Crystal, Space group, System, Method, Remark, Result
θ-aluminium oxide(100) surface, -, 17.3-Å-thick slab, HSE06@PBE, -, E_vac − E_VBM 8.20 eV
InN8Sc7, "C2/m, no. 12", "neutral Li interstitial, relative to the pure elements, supercell of 32 atoms", vdW-DF-cx, doubtful: it includes the strain energy of another functional's geometry, formation enthalpy 2.74 eV
Al4GaInN6, "Cm, no. 8", -, LDA, doubtful: it includes the strain energy of another functional's geometry, mixing energy relative to GaAl2N3 and InAl2N3 in the Cm structure 0.708 meV/atom
SnIn, C2/m, -, PET-OMAD-S (machine-learned potential), -, ΔEf -0.01 eV per atom
rock salt titanium mononitride(110) surface, -, 9.0-Å-thick slab, PBEsol, doubtful: it includes the strain energy of another functional's geometry, γ_surf 2.92 J/m²
NiO6PbSrW, "F-43m, no. 216", -, r2SCAN, -, magnetic moment 0.20 Bohr magnetons per atom
nickeline (nickel arsenide), "P63/mmc, no. 194", "neutral As antisite on the Ni site, supercell of 32 atoms", LAK, -, D(E) averaged from about 0.4 eV below to about 0.4 eV above EF 0.474 states/eV per atom
AsGa3Sb2(100) surface, "I-4m2, no. 119", 8.4-Å-thick slab, PBE+D3(BJ), -, calculated minimum direct band gap 0.481 eV
CsTlClI, P4mm, "(110) surface, 14.1 Å film", LDA, -, E_vac − E_VBM 5.25 eV
HfO8TiW2, "P1, no. 1", -, PET-OMat-S (machine-learned potential), -, transverse sound velocity vt of the polycrystalline aggregate 3.288 km s⁻¹; elastic Debye temperature θD 487.8 K
TiMoN, I41md, "(110) surface, 4.4 Å film", LDA, -, D(E) averaged from about 0.2 eV below to about 0.2 eV above EF 1.035 states/eV per atom
Hf3O8Zr, "I-42m, no. 121", "neutral Hf antisite on the Zr site, relative to the pure elements, supercell of 48 atoms", PBEsol, doubtful: it includes the strain energy of another functional's geometry, formation enthalpy -0.28 eV